Computed values

- w-AlN, Hf-for-Al substitution neighboring a vacancy on the N sublattice, net spin 0 μB at charge +2 and 1 μB at charge +1: hybrid DFT (HSE06) (remark: the pair isn't bound at some charges; from an extrapolated curve; such barriers missed their lab check, and real ones can be far lower) classical activation energy for electron capture at charge +2, from the CC diagram 1.37 eV
- β-Si₃N₄, vacancy on the Si sublattice neighboring the H interstitial, net spin 0 μB at charge -1 and 1 μB at charge -2, in a metastable form at charge -2: HISS (remark: a lower electronic state was found; one charge is never the lowest (negative U); one vibration describes it poorly; such barriers missed their lab check, and real ones can be far lower) classical thermal barrier for hole capture from the 1D configuration-coordinate model, starting charge state -2 0.00 eV, hole capture barrier from Marcus theory (initial charge state -2) 0.00 eV
- θ-Al₂O₃, H interstitial, net spin 1 μB at charge 0 and 0 μB at charge -1: DFT (r2SCAN) (remark: one charge is never the lowest (negative U); from an extrapolated curve; such barriers missed their lab check, and real ones can be far lower) classical activation energy for electron capture at charge 0, from the CC diagram 0.01 eV, classical thermal barrier for hole capture from the 1D configuration-coordinate model, starting charge state -1 0.06 eV
- monoclinic HfO2 (space group P21/c), W on Hf's site next to a vacancy of Hf, net spin 0 μB at charge 0 and 1 μB at charge -1: HISS (remark: one charge is never the lowest (negative U); the carrier changes its orbital on the way; one vibration describes it poorly; the host also self-traps holes; such barriers missed their lab check, and real ones can be far lower) classical thermal barrier for hole capture from the 1D configuration-coordinate model, starting charge state -1 0.66 eV
- sinoite (Si₂N₂O), Cr-for-Si substitution, net spin 2 μB at charge 0 and 3 μB at charge -1: hybrid DFT (HSE06) (remark: from an extrapolated curve; such barriers missed their lab check, and real ones can be far lower) classical activation energy for electron capture at charge 0, from the CC diagram 1.07 eV
- monoclinic ZrO2 (space group P21/c), Fe on Zr's site, net spin 5 μB at charge +1 and 4 μB at charge 0: HISS (remark: the spin is unsure; a lower electronic state was found; the host also self-traps holes; such barriers missed their lab check, and real ones can be far lower) classical thermal barrier for hole capture from the 1D configuration-coordinate model, starting charge state 0 0.00 eV, hole capture barrier from Marcus theory (initial charge state 0) 0.00 eV
- zinc-blende GaAs (space group F4̄3m), Rh-for-Ga substitution, net spin 2 μB at charge 0 and 3 μB at charge -1: DFT (r2SCAN) (remark: the spin is unsure; the carrier changes its orbital on the way; from an extrapolated curve; such barriers missed their lab check, and real ones can be far lower) classical thermal barrier for hole capture from the 1D configuration-coordinate model, starting charge state -1 0.51 eV
- wurtzite GaN (space group P6₃mc), Ca-for-Ga substitution neighboring a vacancy on the Ga sublattice, net spin 1 μB at charge +1 and 0 μB at charge 0: DFT (r2SCAN) (remark: the same atoms are lower as another defect; from an extrapolated curve; such barriers missed their lab check, and real ones can be far lower) classical thermal barrier for hole capture from the 1D configuration-coordinate model, starting charge state 0 0.01 eV
- hexagonal La₂O₃, O self-interstitial, net spin 0 μB at charge 0 and 1 μB at charge -1, in a metastable form at charge 0: hybrid DFT (HSE06) (remark: a lower electronic state was found; one charge is never the lowest (negative U); one vibration describes it poorly; from an extrapolated curve; such barriers missed their lab check, and real ones can be far lower) classical activation energy for electron capture at charge 0, from the CC diagram 0.10 eV, Eb (Marcus), electron capture, q = 0 0.02 eV
- 4H-SiC (space group P63mc), Al on Si's site next to interstitial F, on the hexagonal site of Si, net spin 1 μB at charge -1 and 0 μB at charge -2: DFT (r2SCAN) (remark: one charge is never the lowest (negative U); the pair isn't bound at some charges; the carrier changes its orbital on the way; such barriers missed their lab check, and real ones can be far lower) classical activation energy for electron capture at charge -1, from the CC diagram 0.13 eV
- diamond cubic Si (space group Fd-3m), Ge on Si's site next to interstitial Fe, net spin 3 μB at charge +1 and 2 μB at charge 0: hybrid DFT (HSE06) (remark: the pair isn't bound at some charges; such barriers missed their lab check, and real ones can be far lower) classical activation energy for electron capture at charge +1, from the CC diagram 0.20 eV, Eb (Marcus), electron capture, q = +1 0.17 eV, hole capture barrier from Marcus theory (initial charge state 0) 1.12 eV
- h-BN (space group P63/mmc), N on B's site, net spin 1 μB at charge +1 and 0 μB at charge 0: DD-r²SCAN (remark: such barriers missed their lab check, and real ones can be far lower) classical thermal barrier for hole capture from the 1D configuration-coordinate model, starting charge state 0 0.81 eV, hole capture barrier from Marcus theory (initial charge state 0) 0.60 eV